Calculated properties

With DFT (PBEsol), we obtain for Ru4Ni2AlGa5 (space group I4mm) a density of states within about 0.4 eV of the Fermi energy of 0.584 states/eV per atom, a VRH shear modulus G of 94.58 GPa, a VRH-averaged elastic modulus E of 246.0 GPa, a maximum phonon frequency at Γ (simulation cell) of 323.9 cm⁻¹, an alloy formation enthalpy from the P4/mmm parent compounds Ru2NiAl3 and Ru2NiGa3 of -0.259 meV atom⁻¹ and a Poisson's ratio ν_H in the Hill approximation of 0.301.